Crystal, Space group, Functional, Result
Zr2Ru3NiSi2Ge, "Amm2, orthorhombic", r2SCAN, mean distance from Ge to its 9 nearest neighbours 2.603 Å
Ti4Pt2SiGe3, "Amm2, orthorhombic", r2SCAN, mean distance from Ge to its 9 nearest neighbours 2.619 Å
Sc2Ti2SiGe, "Imma, orthorhombic", r2SCAN, mean distance from Ge to its 9 nearest neighbours 2.784 Å
Sc3RhNi2Si2Ge, Pm, r2SCAN, mean distance from Ge to its 9 nearest neighbours 2.665 Å; mean distance from Si to its 9 nearest neighbours 2.587 Å